Simulation summary

Crystal, Space group, Functional, Remark, Result
In2Al10P4Bi3As5, P1, DFT-r2SCAN, -, hole conductivity effective mass (directional harmonic mean) 0.232 mₑ
Sr3In3SnGe2H3, R3, DFT-PBEsol, -, hole conductivity effective mass (directional harmonic mean) 0.321 mₑ; G_Hill 31.25 GPa; VRH-averaged elastic modulus E 75.78 GPa; highest Γ-point phonon frequency of the simulation cell 1082 1/cm; mixing enthalpy with respect to P3m1 SrInGeH and P3m1 SrInSnH 2.104 meV/atom; Poisson's ratio (Voigt–Reuss–Hill average) 0.212
Mg3SeS2, Pm, DFT-r2SCAN, -, hole conductivity effective mass (directional harmonic mean) 0.797 mₑ; mixing enthalpy with respect to R3m MgSe and R3m MgS 7.804 meV/atom
Cs2SnBrCl3I2, Fmm2, DFT-r2SCAN, doubtful, hole conductivity effective mass (directional harmonic mean) 1.018 mₑ